crystal & functional & closest atomic contact across the interface [Å] & interfacial dipole energy [eV] \\
\hline
I4/mmm In (001) deposited on Pbcn BiVO4 (010) & r2SCAN+rVV10 & 2.38 & -1.00 \\